platinum bismuth telluride Pt3Bi4Te2 [P31m], (10-10) surface plane, 18.3 Å slab by DFT-r2SCAN -> surface energy 0.6 J/m2
LuAgSn [P63mc], (11-20) surface, 9.2 Å film by DFT-HSE06 (remark: doubtful: it includes the strain energy of another functional's geometry) -> surface energy 1.2 J/m2
cesium selenide Cs2Se [Fdd2], (010) surface plane, 19.2 Å slab by DFT-HSE06 (remark: doubtful: it includes the strain energy of another functional's geometry) -> surface energy 0.0 J/m2
Ta4CoAl [P4/mcc], (110) surface, 8.8 Å film by MACE-MPA-0 (machine-learned potential) -> surface energy 2.4 J/m2